First-principles data

We ran r²SCAN on polar orthorhombic (Pca21) Hf0.5Zr0.5O2 with Gd on 6.25% of the cation sites and compensating vacancies on 1.56% of the O sites ((001) film at -1% biaxial strain, one quasi-random Hf15Zr15Gd2O63 cell) (remark: not checked against measurements) and found that its lattice constant a is 5.231 Å, its lattice constant b is 5.020 Å and its lattice constant c is 5.143 Å.
When the attack of HF(aq) that breaks the Si–N bond of SiF3-NH2 (a cluster representing silicon nitride) (3 additional explicit water molecules, 1 M etchant, associative mechanism) is calculated with ωB97M-V/SMD//B3LYP-D4 (remark: this method missed its lab check), the Gibbs energy of the fourth transition state relative to the separated reactants (Si-N breaks and 3 H transfers, 25 °C) is -6.6 kJ/mol and the Gibbs energy of the product complex relative to the separated reactants (25 °C) is -94.4 kJ/mol.
We ran PBE0-D3(BJ) on the gas-phase reaction Ge(vinyl)4 → GeH(vinyl)3 + C2H2 (remark: not checked against measurements) and found that its reaction enthalpy at 298 K is 185.7 kJ/mol and its reaction entropy at 298 K and 1 bar is 137 J/(mol K).
When the N_C–v_Si complex in 4H-silicon carbide (4H polytype, charge -1, spin 1, on the hexagonal site of C and the quasi-cubic site of Si, about Cs symmetry, nucleus: C with 3 Si at 1.82 to 1.83 Å, 3.31 Å from the atom with the most spin) is calculated with PBEsol on HSE06 geometries, the isotropic ¹³C hyperfine coupling a is 54.4 MHz, the axial ¹³C hyperfine coupling b (A∥ = a + 2b) is 18.6 MHz and the net spin on the atom (in its Voronoi cell) is 0.439 electrons.
We ran PBEsol on r2SCAN+rVV10 geometries on a free-standing (110) film of 8 cation layers cut from monoclinic (P21/c) HfO2 (1×2 cell, bare) (remark: not checked against measurements) and found that its surface energy (mean of both faces) is 1.53 J/m², its energy relative to the bulk monoclinic (P21/c) phase is 451.6 meV per cation and its magnitude of the difference between its faces' vacuum levels is 0.00 eV.
When gaseous HfCp2F2 (name: bis(cyclopentadienyl)difluorohafnium) is calculated with r2SCAN-D4//ωB97X-D3(BJ) (remark: not checked against measurements), the vertical ionization energy is 8.30 eV and the adiabatic ionization energy is 8.03 eV.
We ran HSE06 on r2SCAN geometries on a Ga atom (neighbours O at 1.84, 1.86, 1.87 and 1.89 Å; nearest metal Ga at 3.07 Å; 6.39 Å from the defect) at an O vacancy holding one H (charge 0; as H on metal; the missing O was bonded to 1 In and 2 Zn; nearest metals Zn at 1.9 Å, In at 2.4 Å, Zn at 2.9 Å, Ga at 3.1 Å and Ga at 3.4 Å) in low-density non-crystalline InGaZnO4 (mass density 5.24 g/cm³) (remark: a learned potential made the glass; the structure isn't a minimum in HSE06; this form is never the stable one in HSE06) and found that its net s spin on the atom (in its PAW sphere) is 0.002 electrons, its net p spin on the atom (in its PAW sphere) is 0.001 electrons and its net d spin on the atom (in its PAW sphere) is 0.001 electrons.
We ran r2SCAN-D4//ωB97X-D3(BJ) on the gas-phase dissociation YMe2 → YMe + CH3 (remark: not checked against measurements) and found that its bond dissociation energy at 0 K is 2.63 eV.
We ran ωB97M-V//ωB97X-D3(BJ) on gaseous HfO2 (name: hafnium dioxide) and found that its Hf 6s share of the extra electron's orbital in the relaxed anion is 63 %, its Hf 5d share of the extra electron's orbital in the relaxed anion is 13 %, its share of the extra electron's orbital in the relaxed anion that lies outside the free atoms' occupied shells is 19 % and its root-mean-square radius of the extra electron's orbital in the relaxed anion is 2.1 Å.
We ran rev-vdW-DF2//r2SCAN+rVV10 on the etch step (*O)SiF3 + HF(g) + H2O(g) → *OH + H2O(g) + SiF4(g) (HF breaking the last Si-O back bond, with H2O as the proton's relay; once the site has reacted with 1 HF) on α-quartz SiO2(0001) with 9.7 F per nm² (1.44 nm² cell) (remark: not checked against measurements) and found that its co-adsorption energy of both molecules before reaction (negative if bound) is -0.72 eV, its reaction energy (from the separated reactants to the separated products) is -0.19 eV, its reaction energy (from the separated reactants to the adsorbed products, before desorption) is -1.18 eV and its desorption energy of both gaseous products is 0.99 eV.
We ran optB88-vdW//rev-vdW-DF2 on MoO2F2 on B-precovered Mo(110) (23.2 B/nm²) (surface cell area 1.12 nm²) (remark: the same calculation in rev-vdW-DF2 missed its lab check on clean surfaces) and found that its adsorption energy (negative if bound) is -0.49 eV.
We ran ωB97M-V/SMD//B3LYP-D4 on the aqueous reaction H3PO4 + GeH2(GeH3)2 → P(O)(OH)2(OGeH2GeH3) + GeH4 (undissociated molecules at 1 mol/L in pure water, no explicit solvent) (remark: checked against only a few measurements) and found that its Gibbs energy of reaction at 25 °C is -7.4 kJ/mol and its electronic energy of reaction is -6.9 kJ/mol.
We ran transition-state theory on rev-vdW-DF2//r2SCAN+rVV10 on RuO4 adsorbed on a full inhibitor layer of pyridine (bound by pyridine → C5H4N* + ½ H2; 4.5 per nm²) on TiN(100) (clean surface) (1.78 nm² supercell) (remark: not checked against measurements; its electronic state is in doubt; the adsorbed precursor is ionized, so this holds only at about one per cell; with estimated vibrations) and found that its Arrhenius activation energy of molecular desorption (250 °C) is 1.25 eV, its log10 of the rate constant of molecular desorption in s⁻¹ (150 °C) is 0.4, its log10 of the rate constant of molecular desorption in s⁻¹ (250 °C) is 3.3 and its log10 of the rate constant of molecular desorption in s⁻¹ (350 °C) is 5.2.
When an isolated pair of neutral Li and Pb atoms (lowest electronic state found, spin-unrestricted) is calculated with scalar-relativistic Hartree-Fock (remark: unlike r2SCAN's), the net number of unpaired spins (0.9 Å apart) is 3, the net number of unpaired spins (1 Å apart) is 3, the net number of unpaired spins (1.1 Å apart) is 3, the net number of unpaired spins (1.2 Å apart) is 3, the net number of unpaired spins (1.3 Å apart) is 3 and the net number of unpaired spins (1.4 Å apart) is 3.
When a regular Si-O bond near the boundary between an amorphous SiO2 layer and its amorphous InGaZnO4 underlayer (model 2) (0.8 Å into the amorphous SiO2 from interface 2, total charge 0, reaction: Si-O + H2O → Si-OH + H-O) is calculated with HISS (remark: one path at one site in one model; an end point may not be fully relaxed; more than one step, with one saddle converged; not checked against measurements), the energy of the transition state relative to the neutral site alone and H2O in the gas is 1.24 eV.
We ran ωB97M(2)//PBE0-D3(BJ) on the gas-phase reaction GeCl3(NEtMe) → GeCl3(NHMe) + C2H4 (remark: not checked against measurements) and found that its reaction enthalpy at 298 K is 82.7 kJ/mol.
We ran B3LYP-D4/C-PCM with no outer waters on the uncharged aqueous species [Cu(CO3)(H2O)4] (distorted octahedral, doublet, ligand bound by 2 O; ligand, in any protonation state: carbonate) and found that its highest harmonic wavenumber is 3844 cm-1.
When the gas-phase oxidative addition Ru(C2H5)Cp(CO) + Si2H6 → Ru(C2H5)(SiH3)2Cp(CO) is calculated with r2SCAN-D4//ωB97X-D3(BJ) (remark: the same calculation in ωB97M-V missed its lab check on transition metals' reaction enthalpies; the bond is only partly broken in the product), the reaction enthalpy at 298 K is -112.6 kJ/mol.
When Hf0.75Zr0.25O2 with the monoclinic P21/c structure, La acceptors on 12.5% of the cation sublattice, O-site vacancies (3.12%) providing charge compensation (σ = 0, single SQS configuration, Hf21Zr7La4O62) is calculated with r2SCAN+rVV10, the effective coordination number of O is 3.3 and the mean bond length of O is 2.141 Å.
We ran r2SCAN+rVV10 on SiMe3(NEt2) adsorbed on hydroxylated α-Al2O3(0001), with 15.3 bridging OH per nm² (molecular adsorption, coverage 0.73 nm⁻²) and found that its deformation energy of the surface is 0.03 eV, its deformation energy of the adsorbate is 0.13 eV, its interaction energy of the deformed adsorbate and surface is -0.97 eV and its nonlocal dispersion term of the adsorption energy is -0.54 eV.
When loss of neutral PH3 from Ni(CO)2(PH3)⁻ to form Ni(CO)2⁻ in the gas phase is calculated with ωB97M-V//ωB97X-D3(BJ) (remark: not checked against measurements; the double hybrid and the other functionals disagree), the dissociation energy at 0 K is 1.04 eV.
When the hcp Ru(0001) / Al-terminated θ-CuAl2(110) junction (layers listed bottom to top, 13:4 commensurate supercell, up to 0.8% strain, close-packed directions misaligned by 14° between successive crystals) is calculated with r2SCAN + Landauer transport (remark: this method missed its lab check on sharp joins of pure metals; an idealized interface; may not be converged), the specific resistance is 1.37 fΩ m², the mean electron reflection probability (incident from the lower Ru) is 73.4 %, the mean electron reflection probability (incident from the upper CuAl2) is 50.1 % and the Landauer conductance per area is 0.4497 ×10¹⁵ S/m².
We ran transition-state theory on optB88-vdW//r2SCAN+rVV10 on tetrakis(dimethylamido)hafnium adsorbed on a full inhibitor layer of 2,2,6,6-tetramethyl-3,5-heptanedione (enol) (bound by Hthd → C11H19O2* + ½ H2; 1.3 per nm²) on bare Cu(111) (1.48 nm² cell, gas at 10 Pa) (remark: not checked against measurements; the inhibitors move aside, over an unknown barrier; with estimated vibrations) and found that its log10 of the equilibrium fractional coverage by the intact molecule, ignoring reactions (250 °C) is -3.6.
When the point defect Sb_B in zinc-blende boron phosphide (F-43m, cubic) (neutral point defects, number density 1·10²⁰ cm⁻³) is calculated with PBEsol (partly with r2SCAN force constants) + T-matrix and Boltzmann transport (remark: the same calculation in r2SCAN missed its lab check; rough, as its electronic state depends on the k-points), the reduction of the lattice thermal conductivity at 300 K is 74 % and the added thermal resistivity at 300 K is 5.8 m K/kW.